Simulation summary

Compound  System  Functional  Remark  Vertical ionisation energy (VIE) [eV]  Vertical EA [eV]  Adiabatic electron affinity (EA_a) [eV]  Vertical detachment energy (VDE) of the anion [eV]
gaseous VCl3(NEt2)  name: trichloro(diethylamido)vanadium  PBE0-D3(BJ)//ωB97X-D3(BJ)  not checked against measurements  8.40  2.27  2.80  3.16